Simulation summary

Hf2ZrVSe8 [P2/m], Ti substituting for Hf (site 1 of 2), 1 in 4; BEEF-vdW; density of states within about 0.4 eV of the Fermi energy: 0.288 states/eV per atom; spin polarisation near the Fermi level: 55.92 %; net spin magnetic moment per cell: 2.166 μB; largest single-site spin moment (m_max): 1.324 μB
Sn2SeSO10 [C2]; PBEsol; arithmetic mean of the Voigt and Reuss shear moduli: 28.17 GPa; E_Hill: 72.63 GPa; max. Γ phonon freq. (computed cell): 1057 cm-1; mixing enthalpy with respect to C2/c SnSO5 and C2/c SnSeO5: 4.921 meV per atom; VRH Poisson's ratio: 0.289; aggregate compressional wave velocity V_P: 4.668 km s⁻¹
SrLa3Au4 [P4/mmm], neutral La vacancy (site 3 of 3), 32-atom cell, from the pure elements; AM05 (remark: doubtful: it includes the strain energy of another functional's geometry); defect formation enthalpy ΔH_f: 2.5 eV
defect chalcopyrite zinc gallium selenide, point defect Bi_Zn, 1 in every 5 substituted; BEEF-vdW; net spin magnetic moment per cell: 0.925 μB; largest single-site spin moment (m_max): 0.225 μB
NiCoPt5Fe3 [Pm]; PBEsol; density of states within about 0.4 eV of the Fermi energy: 0.947 states/eV per atom; spin polarisation near the Fermi level: -37.91 %; largest single-site spin moment (m_max): 2.942 μB; mixing enthalpy with respect to P2/m Fe3Pt5Ni2 and P2/m Fe3Pt5Co2: 1.527 meV per atom
dizirconium silicide [I4/mcm], point defect Al_Zr, 1 in every 16 substituted; MS1; density of states within about 0.4 eV of the Fermi energy: 0.590 states/eV per atom
Ca3ZnO [R-3m], N substituting for O, 1 in 7; LDA (remark: doubtful: it includes the strain energy of another functional's geometry); substitutional energy: 3.3 eV
TiNbMoGa [P4mm], neutral Ti-on-Nb antisite, 32-atom cell; HSE06; density of states within about 0.4 eV of the Fermi energy: 0.362 states/eV per atom
lanthanum platinum bismuthide [P63mc]; BLYP; density of states within about 0.4 eV of the Fermi energy: 0.322 states/eV per atom
Rh4Co [R-3m], (10-11) surface, 9.2 Å film; PBEsol; mean nearest-neighbour distance: 2.531 Å; distance between the top and bottom atomic planes of the slab: 8.303 Å; shortest interatomic distance d_min: 2.465 Å
Sn2InAg(110) slab [P4/mmm], 4.7-Å-thick slab; optB88-vdW; density of states within about 0.2 eV of the Fermi energy: 0.602 states/eV per atom
AuSrAs(11-20) slab [P-6m2], 6.6-Å-thick slab; PBEsol; density of states within about 0.2 eV of the Fermi energy: 0.218 states/eV per atom